Computed values

At the DFT-r2SCAN level, orthorhombic Ba₈AgAu₂N (barium silver gold nitride) [Cmmm, orthorhombic] shows an orbital-resolved DOS at E_F for Ba 5d (eV⁻¹ per Ba atom) of 0.91, an orbital-resolved DOS at E_F for Ag 4d (eV⁻¹ per Ag atom) of 0.024, an orbital-resolved DOS at E_F for Au 5d (eV⁻¹ per Au atom) of 0.027 and an orbital-resolved DOS at E_F for N 2p (eV⁻¹ per N atom) of 0.19.
At the DFT-r2SCAN level, tetragonal intermetallic Ba₂AgAl₇ [P4̄m2, tetragonal] shows an orbital-resolved DOS at E_F for Ba 5d (eV⁻¹ per Ba atom) of 0.42, an orbital-resolved DOS at E_F for Ag 4d (eV⁻¹ per Ag atom) of 0.077 and an orbital-resolved DOS at E_F for Al 3p (eV⁻¹ per Al atom) of 0.31.